a-InGaZnO4 (cooling rate 3 K/ps), O atom (bonded to 1 In and 2 Ga; 3.09 Å from the defect) at interstitial H (charge -1; as a hydroxyl; nearest metals Ga at 2.4 Å, Ga at 2.5 Å, Zn at 2.5 Å, Ga at 2.6 Å and In at 2.7 Å) by r2SCAN (remark: such values missed their lab check; a learned potential made the glass; metals trap two of the electrons, and in HSE06 such forms are almost never as stable as charge +1; includes a lasting rearrangement of the glass) → quadrupole coupling C_Q of ¹⁷O 5.04 MHz, field-gradient asymmetry η 0.39